DFT results

With DFT-r2SCAN, we obtain for Pd2Au3Zn [P-1] a shortest Pd–Zn bond length of 2.64 Å, a shortest Au–Zn bond length of 2.70 Å and a shortest Pd–Au bond length of 2.76 Å.
Calculations on ordered Y3PtTe1.5Se0.5 [C2/m] with DFT-HSE06 yield a computed VBM–CBM gap of 0.00 eV.